Task: estimate the SCAN result for the (11-20) surface of LaLuO3 (space group P3m1) (7.5 Å film).
Answer: electron affinity 1.10 eV

Task: estimate the DFT (PBEsol) result for the (010) surface of Pb6S2SeTe3 (space group C2/m) (19.7 Å film).
Answer: electron affinity 4.18 eV